Compound, Space group, System, Functional, Remark, Result
Nb2S, "C2/m, #12", -, PBEsol, -, D(E) averaged from about 0.4 eV below to about 0.4 eV above E_F 0.602 states/eV per atom
Ni9La2Si, "Cmmm, #65", "neutral missing La atom, 36-atom cell", r²SCAN, -, D(E) averaged from about 0.4 eV below to about 0.4 eV above E_F 1.049 states/eV per atom
Pb3ZnZr5, "P63/mcm, #193", -, HSE06, -, D(E) averaged from about 0.4 eV below to about 0.4 eV above E_F 0.529 states/eV per atom
Ti5Ge3, "P-31m, #162", "Sb dopant on a Ge site, 1 in 18", LDA, -, D(E) averaged from about 0.4 eV below to about 0.4 eV above E_F 0.798 states/eV per atom
Al4Fe5Si, "P4/mmm, #123", -, rMS-RPBEl, -, D(E) averaged from about 0.4 eV below to about 0.4 eV above E_F 0.780 states/eV per atom; DOS spin polarization near E_F -49.78 %; largest local magnetic moment (spin contribution) 0.887 μB
Ta4Mo3Ir, Pmmm, "neutral Ir vacancy, 32-atom cell", HSE06, -, D(E) averaged from about 0.4 eV below to about 0.4 eV above E_F 0.491 states/eV per atom
AlCu5Pt6, "C2/m, #12", "Co dopant on a Cu site (site 3 of 3), 1 in 15", r²SCAN, -, D(E) averaged from about 0.4 eV below to about 0.4 eV above E_F 0.547 states/eV per atom; DOS spin polarization near E_F -8.18 %; total spin magnetic moment of the cell 2.911 μB; largest local magnetic moment (spin contribution) 2.267 μB
Mo3V3B4, "C2, #5", "Ti dopant on a vanadium site (6-fold site), 1 in 9", r²SCAN, -, D(E) averaged from about 0.4 eV below to about 0.4 eV above E_F 0.401 states/eV per atom
La2Ir4GaAs3, P-4m2, "neutral Ir-on-La antisite, 30-atom cell", r²SCAN, -, D(E) averaged from about 0.4 eV below to about 0.4 eV above E_F 0.488 states/eV per atom
PbCoIrO6, "P312, #149", "neutral interstitial Co, 27-atom cell", PBEsol, -, D(E) averaged from about 0.4 eV below to about 0.4 eV above E_F 0.566 states/eV per atom; DOS spin polarization near E_F -4.97 %; total spin magnetic moment of the cell 2.232 μB; largest local magnetic moment (spin contribution) 0.232 μB
BiCu, -, "Ge dopant on a Bi site (11-fold site) in a sheet, 1 in 16", HSE06, -, D(E) averaged from about 0.4 eV below to about 0.4 eV above E_F 0.269 states/eV per atom
Ga8N3P3Sb2, "Pm, #6", "neutral missing Ga atom (site 2 of 8), 32-atom cell", r²SCAN, -, D(E) averaged from about 0.4 eV below to about 0.4 eV above E_F 0.118 states/eV per atom
SnCuTi2, "P4/mmm, #123", "Pt dopant on a Cu site, 1 in 8", HSE06, -, D(E) averaged from about 0.4 eV below to about 0.4 eV above E_F 0.718 states/eV per atom
RuYPO, "P4/nmm, #129", "neutral Ru antisite on the Y site, 32-atom cell", r²SCAN, "doubtful: the average over energy may be far from the value at the Fermi level itself, and can even change the other way", D(E) averaged from about 0.4 eV below to about 0.4 eV above E_F 0.314 states/eV per atom
Co2AlSi2, P-3m1, -, WC, -, D(E) averaged from about 0.4 eV below to about 0.4 eV above E_F 0.346 states/eV per atom
A15 CoV3, -, "Ir dopant on a vanadium site, 1 in 24", r2SCAN+rVV10+SOC, -, D(E) averaged from about 0.4 eV below to about 0.4 eV above E_F 1.008 states/eV per atom
Al2Cu3CoTi2, "Pm, #6", "neutral Co antisite on the Cu site (next to 3 Al, 2 Co, 2 Cu and 2 Ti), 32-atom cell", r²SCAN, -, D(E) averaged from about 0.4 eV below to about 0.4 eV above E_F 0.661 states/eV per atom
NbZrHf2N4, "R-3m, #166", "Pb dopant on a Zr site, 1 in 4", r²SCAN, -, D(E) averaged from about 0.4 eV below to about 0.4 eV above E_F 0.324 states/eV per atom
Ir3Si, I4/mcm, "Rh substituting for Ir (13-fold site), 4.17% Rh", HSE06, -, D(E) averaged from about 0.4 eV below to about 0.4 eV above E_F 0.383 states/eV per atom
Ni3FeB2, "C2, #5", "neutral missing B atom (next to 2 B, 4 Fe and 4 Ni), 36-atom cell", PBEsol, -, D(E) averaged from about 0.4 eV below to about 0.4 eV above E_F 0.722 states/eV per atom; DOS spin polarization near E_F -24.33 %; total spin magnetic moment of the cell 14.87 μB; largest local magnetic moment (spin contribution) 2.233 μB
La2Ca4As3O2, "I4/mmm, #139", "neutral H in an interstitial position, 44-atom cell", vdW-DF-C09, doubtful, D(E) averaged from about 0.4 eV below to about 0.4 eV above E_F 0.206 states/eV per atom
GaAl3Ni10Mn2, "Amm2, #38", -, PBEsol, -, D(E) averaged from about 0.4 eV below to about 0.4 eV above E_F 0.744 states/eV per atom; DOS spin polarization near E_F 7.43 %; largest local magnetic moment (spin contribution) 3.295 μB; ΔE_mix vs. I4/mmm MnNi5Ga2 and I4/mmm MnNi5Al2 -2.143 meV atom⁻¹
Bi4BaO6Br2, "I4/mmm, #139", "neutral missing Bi atom (site 2 of 2), 26-atom cell", r²SCAN, -, D(E) averaged from about 0.4 eV below to about 0.4 eV above E_F 0.133 states/eV per atom
Ta2NbIr, P42/mmc, "neutral Nb-on-Ir antisite, 32-atom cell", r2SCAN+SOC, -, D(E) averaged from about 0.4 eV below to about 0.4 eV above E_F 0.591 states/eV per atom